Calculations on n-type conduction in CaCu4As2 (space group R-3m) with HSE06 with spin–orbit coupling yield a Seebeck coefficient at 600 K (doping 1e+18 per cm³) of -21 μV/K, a Seebeck coefficient at 600 K (doping 1e+19 per cm³) of -21 μV/K, a Seebeck coefficient at 600 K (doping 1e+20 per cm³) of -20 μV/K and a Seebeck coefficient at 600 K (doping 1e+21 per cm³) of -14 μV/K.
Calculations on hole carriers in Ba2ZnN2 (space group I4/mmm) with HSE06 with spin–orbit coupling yield a Seebeck coefficient at 600 K (doping 1e+18 per cm³) of 687 μV/K, a Seebeck coefficient at 600 K (doping 1e+19 per cm³) of 490 μV/K, a Seebeck coefficient at 600 K (doping 1e+20 per cm³) of 308 μV/K and a Seebeck coefficient at 600 K (doping 1e+21 per cm³) of 163 μV/K.
With HSE06 with spin–orbit coupling, we obtain for n-type conduction in Ba4Nb2TeO12 (space group R3m) a Seebeck coefficient at 600 K (doping 1e+18 per cm³) of -736 μV/K, a Seebeck coefficient at 600 K (doping 1e+19 per cm³) of -538 μV/K, a Seebeck coefficient at 600 K (doping 1e+20 per cm³) of -344 μV/K and a Seebeck coefficient at 600 K (doping 1e+21 per cm³) of -171 μV/K.
Calculations on n-type conduction in Ca3ZnON2 (space group P4/mmm) with r2SCAN with spin–orbit coupling (remark: The undoped crystal's own electrons and holes change the coefficient by 10 μV/K or more up to 10¹⁹ per cm³ at 900 K, and the second set's often at heavier doping and lower temperature too. Those values hang on the gap, and on giving electrons and holes the same relaxation time. r2SCAN usually makes a gap too narrow. HSE06 gives these bands a gap of 1.47 eV) yield a Seebeck coefficient at 600 K (doping 1e+18 per cm³) of -670 μV/K, a Seebeck coefficient at 600 K (doping 1e+19 per cm³) of -480 μV/K, a Seebeck coefficient at 600 K (doping 1e+20 per cm³) of -284 μV/K and a Seebeck coefficient at 600 K (doping 1e+21 per cm³) of -104 μV/K.
Calculations on n-type conduction in Ag2Zn2TeO6 (space group C2/m) with HSE06 with spin–orbit coupling yield a Seebeck coefficient at 600 K (doping 1e+18 per cm³) of -475 μV/K, a Seebeck coefficient at 600 K (doping 1e+19 per cm³) of -280 μV/K and a Seebeck coefficient at 600 K (doping 1e+20 per cm³) of -112 μV/K.
With HSE06 with spin–orbit coupling, we obtain for electrons in SrCaZnAs2 (space group Cmc21) a Seebeck coefficient at 600 K (doping 1e+18 per cm³) of -485 μV/K, a Seebeck coefficient at 600 K (doping 1e+19 per cm³) of -291 μV/K and a Seebeck coefficient at 600 K (doping 1e+20 per cm³) of -124 μV/K.
With r2SCAN with spin–orbit coupling, we obtain for n-type conduction in cubic thorium pyrophosphate (remark: The electrons are so heavy that they may hop rather than move in bands, which the calculation assumes) a Seebeck coefficient at 600 K (doping 1e+18 per cm³) of -883 μV/K, a Seebeck coefficient at 600 K (doping 1e+19 per cm³) of -686 μV/K, a Seebeck coefficient at 600 K (doping 1e+20 per cm³) of -488 μV/K and a Seebeck coefficient at 600 K (doping 1e+21 per cm³) of -293 μV/K.
Calculations on n-type conduction in YNbRh2Sb2 (space group Pmn21) with HSE06 with spin–orbit coupling yield a Seebeck coefficient at 600 K (doping 1e+18 per cm³) of -616 μV/K, a Seebeck coefficient at 600 K (doping 1e+19 per cm³) of -420 μV/K, a Seebeck coefficient at 600 K (doping 1e+20 per cm³) of -237 μV/K and a Seebeck coefficient at 600 K (doping 1e+21 per cm³) of -107 μV/K.
With HSE06 with spin–orbit coupling, we obtain for n-type conduction in BaCO3 (barium carbonate) (space group R3m) a Seebeck coefficient at 600 K (doping 1e+18 per cm³) of -633 μV/K, a Seebeck coefficient at 600 K (doping 1e+19 per cm³) of -436 μV/K, a Seebeck coefficient at 600 K (doping 1e+20 per cm³) of -242 μV/K and a Seebeck coefficient at 600 K (doping 1e+21 per cm³) of -87 μV/K.
With r2SCAN with spin–orbit coupling, we obtain for n-type conduction in Ba2AgSbO6 (space group I4/m) (remark: The undoped crystal's own electrons and holes change the coefficient by 10 μV/K or more up to 10¹⁸ per cm³ at 600 K and up to 10¹⁹ at 900 K, and the second set's often at heavier doping and lower temperature too. Those values hang on the gap, and on giving electrons and holes the same relaxation time. r2SCAN usually makes a gap too narrow. HSE06 gives these bands a gap of 1.86 eV) a Seebeck coefficient at 600 K (doping 1e+18 per cm³) of -789 μV/K, a Seebeck coefficient at 600 K (doping 1e+19 per cm³) of -623 μV/K, a Seebeck coefficient at 600 K (doping 1e+20 per cm³) of -425 μV/K and a Seebeck coefficient at 600 K (doping 1e+21 per cm³) of -224 μV/K.
Calculations on hole carriers in Ca3P2 (calcium phosphide) (space group C2/m) with HSE06 with spin–orbit coupling yield a Seebeck coefficient at 600 K (doping 1e+18 per cm³) of 674 μV/K, a Seebeck coefficient at 600 K (doping 1e+19 per cm³) of 476 μV/K, a Seebeck coefficient at 600 K (doping 1e+20 per cm³) of 279 μV/K and a Seebeck coefficient at 600 K (doping 1e+21 per cm³) of 94 μV/K.
Calculations on hole carriers in BaTi2O5 (barium dititanate) (space group Pnma) with HSE06 with spin–orbit coupling (remark: The holes are so heavy that they may hop rather than move in bands, which the calculation assumes) yield a Seebeck coefficient at 600 K (doping 1e+18 per cm³) of 808 μV/K, a Seebeck coefficient at 600 K (doping 1e+19 per cm³) of 610 μV/K, a Seebeck coefficient at 600 K (doping 1e+20 per cm³) of 411 μV/K and a Seebeck coefficient at 600 K (doping 1e+21 per cm³) of 210 μV/K.
With HSE06 with spin–orbit coupling, we obtain for n-type conduction in AsPO5 (space group P212121) a Seebeck coefficient at 600 K (doping 1e+18 per cm³) of -494 μV/K, a Seebeck coefficient at 600 K (doping 1e+19 per cm³) of -299 μV/K and a Seebeck coefficient at 600 K (doping 1e+20 per cm³) of -125 μV/K.
Calculations on hole carriers in BaCa2P2 (space group P-3m1) with HSE06 with spin–orbit coupling yield a Seebeck coefficient at 600 K (doping 1e+18 per cm³) of 804 μV/K, a Seebeck coefficient at 600 K (doping 1e+19 per cm³) of 606 μV/K, a Seebeck coefficient at 600 K (doping 1e+20 per cm³) of 409 μV/K and a Seebeck coefficient at 600 K (doping 1e+21 per cm³) of 222 μV/K.
Calculations on n-type conduction in ZrSnO4 (space group C2/c) with HSE06 with spin–orbit coupling yield a Seebeck coefficient at 600 K (doping 1e+18 per cm³) of -571 μV/K, a Seebeck coefficient at 600 K (doping 1e+19 per cm³) of -377 μV/K, a Seebeck coefficient at 600 K (doping 1e+20 per cm³) of -209 μV/K and a Seebeck coefficient at 600 K (doping 1e+21 per cm³) of -91 μV/K.
Calculations on electrons in SnGe4Te4Se (space group R3m) with r2SCAN with spin–orbit coupling (remark: The undoped crystal's own electrons and holes change the coefficient by 10 μV/K or more up to 10¹⁸ per cm³ at 600 K and up to 10¹⁹ at 900 K, and the second set's often at heavier doping and lower temperature too. Those values hang on the gap, and on giving electrons and holes the same relaxation time. r2SCAN usually makes a gap too narrow. HSE06 gives these bands a gap of 0.61 eV) yield a Seebeck coefficient at 600 K (doping 1e+18 per cm³) of -364 μV/K, a Seebeck coefficient at 600 K (doping 1e+19 per cm³) of -355 μV/K, a Seebeck coefficient at 600 K (doping 1e+20 per cm³) of -194 μV/K and a Seebeck coefficient at 600 K (doping 1e+21 per cm³) of -101 μV/K.
Calculations on n-type conduction in Ag3In(PO4)2 (space group C2/m) with r2SCAN with spin–orbit coupling yield a Seebeck coefficient at 600 K (doping 1e+18 per cm³) of -479 μV/K, a Seebeck coefficient at 600 K (doping 1e+19 per cm³) of -284 μV/K and a Seebeck coefficient at 600 K (doping 1e+20 per cm³) of -114 μV/K.
Calculations on holes in Ag2Mo2O7 (space group P-1) with r2SCAN with spin–orbit coupling yield a Seebeck coefficient at 600 K (doping 1e+18 per cm³) of 758 μV/K, a Seebeck coefficient at 600 K (doping 1e+19 per cm³) of 559 μV/K, a Seebeck coefficient at 600 K (doping 1e+20 per cm³) of 362 μV/K and a Seebeck coefficient at 600 K (doping 1e+21 per cm³) of 175 μV/K.
With r2SCAN with spin–orbit coupling, we obtain for holes in BaAgAuSe2 (space group Cmme) (remark: The undoped crystal's own electrons and holes change the coefficient by 10 μV/K or more up to 10¹⁸ per cm³ at 900 K, and the second set's often at heavier doping and lower temperature too. Those values hang on the gap, and on giving electrons and holes the same relaxation time. r2SCAN usually makes a gap too narrow. HSE06 gives these bands a gap of 1.26 eV) a Seebeck coefficient at 600 K (doping 1e+18 per cm³) of 490 μV/K, a Seebeck coefficient at 600 K (doping 1e+19 per cm³) of 295 μV/K, a Seebeck coefficient at 600 K (doping 1e+20 per cm³) of 125 μV/K and a Seebeck coefficient at 600 K (doping 1e+21 per cm³) of 47 μV/K.
With HSE06 with spin–orbit coupling, we obtain for hole carriers in AgBiZrS4 (space group Imma) a Seebeck coefficient at 600 K (doping 1e+18 per cm³) of 609 μV/K, a Seebeck coefficient at 600 K (doping 1e+19 per cm³) of 411 μV/K, a Seebeck coefficient at 600 K (doping 1e+20 per cm³) of 222 μV/K and a Seebeck coefficient at 600 K (doping 1e+21 per cm³) of 66 μV/K.
With r2SCAN with spin–orbit coupling, we obtain for hole carriers in SrGeOSe2 (space group P212121) a Seebeck coefficient at 600 K (doping 1e+18 per cm³) of 640 μV/K, a Seebeck coefficient at 600 K (doping 1e+19 per cm³) of 443 μV/K, a Seebeck coefficient at 600 K (doping 1e+20 per cm³) of 254 μV/K and a Seebeck coefficient at 600 K (doping 1e+21 per cm³) of 110 μV/K.
Calculations on n-type conduction in Cd2Sn2SbAs3 (space group C2) with HSE06 with spin–orbit coupling yield a Seebeck coefficient at 600 K (doping 1e+18 per cm³) of -120 μV/K and a Seebeck coefficient at 600 K (doping 1e+19 per cm³) of -66 μV/K.
Calculations on n-type conduction in MgZnSe2 (space group P3m1) with r2SCAN with spin–orbit coupling yield a Seebeck coefficient at 600 K (doping 1e+18 per cm³) of -336 μV/K, a Seebeck coefficient at 600 K (doping 1e+19 per cm³) of -156 μV/K and a Seebeck coefficient at 600 K (doping 1e+20 per cm³) of -71 μV/K.
With HSE06 with spin–orbit coupling, we obtain for n-type conduction in SrZrV2O8 (space group C2/m) a Seebeck coefficient at 600 K (doping 1e+18 per cm³) of -624 μV/K, a Seebeck coefficient at 600 K (doping 1e+19 per cm³) of -426 μV/K, a Seebeck coefficient at 600 K (doping 1e+20 per cm³) of -233 μV/K and a Seebeck coefficient at 600 K (doping 1e+21 per cm³) of -66 μV/K.